Simulation summary

We ran r2SCAN meta-GGA on the point defect As_P in Ni4TiP2 [P4_2/mnm, tetragonal] (1 in 8) and found that its DOS near EF (about ±0.4 eV) is 0.737 states/eV per atom.
When the neutral point defect H_i in Pt6HfSc [P4/mmm, tetragonal] (32-atom cell) is calculated with HSE06 hybrid DFT, the DOS near EF (about ±0.4 eV) is 0.295 states/eV per atom.
We ran DFT (PBEsol) on BaB2GeO6 [R-3, rhombohedral] and found that its bulk modulus B is 119 GPa.
When a neutral Si-on-Ni antisite in ScRuNiSi2 [I-4m2] (25-atom cell, from the pure elements) is calculated with DFT (PBEsol), the formation enthalpy is 1.3 eV.
We ran r2SCAN meta-GGA on the neutral point defect V_Ag (site 3 of 4) in Cu3Ag5 [P-4m2, tetragonal] (32-atom cell) and found that its average outward movement of the atoms coordinating the defect site is -0.054 angstrom and its largest atomic shift in the host crystal is 0.132 angstrom.
We ran DFT (PBEsol) on the (010) surface of KAuSe [Cmcm] (16.3 Å film) and found that its E_surf is 0.2 J m⁻².
When CeN (cerium nitride) [Fm-3m, cubic] is calculated with r2SCAN meta-GGA, the a-axis lattice constant is 5.037 angstrom, the ρ_calc is 8.013 g/cm^3, the average nearest-neighbor distance is 2.518 angstrom and the minimum atomic pair distance r_min is 2.518 angstrom. In the lab, CeN (Fm-3m) shows a = 5.02 Å (NaCl type) and a density of 8.09 g/cm³ (cubic, theoretical density).
When the (11-20) surface of KLiS [P63/mmc] (4.2 Å film) is calculated with DFT (PBEsol), the E_surf is 0.4 J m⁻².
We ran DFT (PBEsol) on a neutral Cs vacancy in Cs2Pd2CoS4 [Fmmm] (36-atom cell) (remark: doubtful) and found that its calculated widest gap in the density of states around EF is 0.382 eV.
When CuAu2Ca2 [Immm, orthorhombic] is calculated with MACE-MPA-0 (machine-learned potential), the minimum optical phonon frequency ω_min at the Γ point (imaginary modes negative) is 60.10 cm-1.
When the point defect Se_Sb (next to 4 In and 2 Sb) in ordered In0.4Ga0.6Sb [F222, orthorhombic] (1 in 15) is calculated with DFT (PBEsol), the DOS near EF (about ±0.4 eV) is 0.401 states/eV per atom.
When the (010) surface plane of CdSbO2Cl [P2_1/m, monoclinic] (10.0 Å film) is calculated with vdW-DF3-opt1, the ionization potential is 6.2 eV.
When the point defect Se_N (site 5 of 7) in Al4Ga2InN7 [R3m, rhombohedral] (1 in 21) is calculated with r2SCAN meta-GGA, the a-axis lattice constant is 3.194 angstrom, the lattice parameter c is 56.05 angstrom, the average bond length at the dopant site (4 nearest neighbors) is 2.431 angstrom and the ΔV_atom/V_atom is 3.549 %.
We ran DFT (PBEsol) on the point defect Au_Ag in wurtz-stannite GaCd2AgS4 (1 in 4) and found that its ΔE_sub is 0.6 eV.
We ran HSE06 hybrid DFT on the (10-10) surface plane of Pd2YSi [P6_3/mmc, hexagonal] (11.0 Å film) (remark: doubtful: it includes the strain energy of another functional's geometry) and found that its E_surf is 1.7 J m⁻².
We ran HSE06 hybrid DFT on the (11-20) surface plane of Al2MoZr3N2 [P3m1, trigonal] (7.9 Å film) and found that its DOS near EF (about ±0.2 eV) is 0.372 states/eV per atom.
We ran r2SCAN meta-GGA on SiO2 [P21/c] and found that its minimum atomic pair distance r_min is 1.609 angstrom.
When the (10-10) surface plane of PtCaGe [P-62m, hexagonal] (18.2 Å film) is calculated with r2SCAN meta-GGA, the average nearest-neighbor distance is 2.723 angstrom, the separation of the film's two opposite outermost atomic planes is 17.21 angstrom and the minimum atomic pair distance r_min is 2.532 angstrom.
We ran DSH on ZrH2S2 [C2/m, monoclinic] and found that its calculated bandgap energy is 2.5 eV.
We ran DFT-LDA on Ga4Al4SeSTe10 [P1, triclinic] and found that its calculated bandgap energy is 0.0 eV.
We ran r2SCAN meta-GGA on the (110) surface plane of PdRuAs [F-43m, cubic] (6.1 Å film) and found that its average nearest-neighbor distance is 2.442 angstrom, its separation of the film's two opposite outermost atomic planes is 4.144 angstrom and its minimum atomic pair distance r_min is 2.401 angstrom.
We ran WC on the point defect Sc_V in C15 V2Ta (1 in 16) and found that its DOS near EF (about ±0.4 eV) is 1.332 states/eV per atom.
We ran DFT (PBEsol) on Al2NiRu4Ti [R-3m, rhombohedral] and found that its DOS near EF (about ±0.4 eV) is 0.704 states/eV per atom.
We ran DFT-LDA on the neutral point defect V_Sb (4-fold site) in CuAgBaSb2 [P4/nmm, tetragonal] (30-atom cell, from the pure elements) (remark: doubtful: it includes the strain energy of another functional's geometry) and found that its formation enthalpy is 1.5 eV.